First-principles data

a-SiLaSrON (21.7 at.% Si, 9.9 at.% La, 7.9 at.% Sr, 49 at.% O and 11.5 at.% N) was studied in DFT-HSE06 (remark: a learned potential made the glass), where its calculated gap with tail states equals 4.464 eV.
Within DFT-HSE06, amorphous Si72Al28 oxide (remark: a learned potential made the glass) is found to have a calculated gap with tail states of 6.023 eV.